Calculated properties

## ordered Mg0.5Zn0.5O in I41/amd, -2.25% (001) biaxial strain
WC results
strain energy: 10.30 meV per atom
direction-averaged in-plane stress σ_ip (positive for tension): -7.737 GPa

## beta-bismuth arsenate, -1.5% (110) biaxial strain
r2SCAN results
strain energy: 3.512 meV per atom
direction-averaged in-plane stress σ_ip (positive for tension): -3.017 GPa

## ferroelectric lithium niobate in R3c, +1% (0001) biaxial strain
r2SCAN results
strain energy: 1.479 meV per atom
direction-averaged in-plane stress σ_ip (positive for tension): 2.197 GPa

## AuLiCuPSe4 in I-4, under uniaxial strain of +1.5% in the [001] direction
r2SCAN results
strain energy: 0.447 meV per atom
stress along the uniaxial loading direction (positive for tension): 0.442 GPa

## Cu2ZnSiS2Se2 in Fmm2, -2% (001) biaxial strain
PBEsol results
strain energy: 4.782 meV per atom
direction-averaged in-plane stress σ_ip (positive for tension): -2.039 GPa

## Cu2HgTiSSe3 in Cm, strained +1.5% in shear between [001] and [010]
SevenNet-l3i5+D3(BJ) (machine-learned potential) results
strain energy: 0.186 meV per atom
shear stress component: 0.176 GPa

## chalcopyrite zinc germanium arsenide, under uniaxial strain of -3% in the [100] direction
r2SCAN results
strain energy: 4.964 meV per atom
stress along the uniaxial loading direction (positive for tension): -2.287 GPa

## Mg2CdZnSe4 in P-4m2, +1% biaxial strain in the (110) plane
MACE-MPA-0 (machine-learned potential) results
strain energy: 0.790 meV per atom
direction-averaged in-plane stress σ_ip (positive for tension): 0.460 GPa

## ZrAuAl in F-43m, +2% (001) biaxial strain
PET-OMat-S (machine-learned potential) results
strain energy: 8.437 meV per atom
direction-averaged in-plane stress σ_ip (positive for tension): 3.158 GPa

## Hg2Cd2Se3Te in Pm, +1.5% (100) biaxial strain, out-of-plane dimension fixed
r2SCAN results
strain energy: 4.419 meV per atom
direction-averaged in-plane stress σ_ip (positive for tension): 1.487 GPa

## RuGa2 in Fddd, +0.75% (001) biaxial strain
r2SCAN results
strain energy: 1.311 meV per atom
direction-averaged in-plane stress σ_ip (positive for tension): 2.197 GPa

## Fr5CuO2Po in P4/mmm, +0.5% uniaxial strain along [110]
r2SCAN+rVV10 results
strain energy: 0.079 meV per atom
stress along the uniaxial loading direction (positive for tension): 0.119 GPa

## Mg2PbS3 in P-3m1, +2% (0001) biaxial strain, out-of-plane dimension fixed
PBEsol results
strain energy: 7.408 meV per atom
direction-averaged in-plane stress σ_ip (positive for tension): 2.921 GPa

## AlB4N5 in I-4m2, under uniaxial strain of -1% in the [110] direction
r2SCAN results
strain energy: 1.211 meV per atom
stress along the uniaxial loading direction (positive for tension): -5.380 GPa

## Hf2ZrTiO8 in Cmm2, +2.4% (001) biaxial strain, out-of-plane dimension fixed
CHGNet 0.3.0 (machine-learned potential) results
strain energy: 19.28 meV per atom
direction-averaged in-plane stress σ_ip (positive for tension): 9.922 GPa

## zinc-blende Si0.5Ge0.5, +2.4% (110) biaxial strain
PBEsol results
strain energy: 13.43 meV per atom
direction-averaged in-plane stress σ_ip (positive for tension): 4.175 GPa

## ordered In0.5Al0.5N in P3m1, under uniaxial strain of -0.75% in the [0001] direction
PET-OMat-S (machine-learned potential) results
strain energy: 0.613 meV per atom
stress along the uniaxial loading direction (positive for tension): -1.897 GPa

## InSbS3 in Cmc21, +2.4% strain along [010], no Poisson relaxation
PBEsol+D3(BJ) results
strain energy: 2.764 meV per atom
stress along the uniaxial loading direction (positive for tension): 1.517 GPa

## A15 Mo3Sn in Pm-3n, -3% biaxial strain in the (001) plane
CHGNet 0.3.0 (machine-learned potential) results
strain energy: 24.53 meV per atom
direction-averaged in-plane stress σ_ip (positive for tension): -8.284 GPa

## GaAl3P2Bi2 in R3m, -1.5% (0001) biaxial strain
PBEsol+D3(BJ) results
strain energy: 4.594 meV per atom
direction-averaged in-plane stress σ_ip (positive for tension): -1.993 GPa

## Ag2In2SeS3 in C2, +1% (001) biaxial strain
LDA results
strain energy: 0.981 meV per atom
direction-averaged in-plane stress σ_ip (positive for tension): 0.656 GPa

## aluminum monoxycarbide in I-42d, +2% strain along [100], no Poisson relaxation
r2SCAN results
strain energy: 2.816 meV per atom
stress along the uniaxial loading direction (positive for tension): 4.276 GPa

## Sc2PbSnO6 in R3, +3% (0001) biaxial strain
r2SCAN results
strain energy: 22.01 meV per atom
direction-averaged in-plane stress σ_ip (positive for tension): 8.843 GPa

## GaAlBP3 in P3m1, +1.5% (0001) biaxial strain, out-of-plane dimension fixed
rSCAN results
strain energy: 5.512 meV per atom
direction-averaged in-plane stress σ_ip (positive for tension): 3.331 GPa